Formula; Symmetry; Method; Conduction-band effective mass parallel to the ab plane [m0]; Electron effective mass along c [m0]
MgNH; P6/m, hexagonal; r²SCAN; 0.42; 0.38
ScSbSe3; R3m, rhombohedral; r2SCAN+rVV10; 0.88; 0.89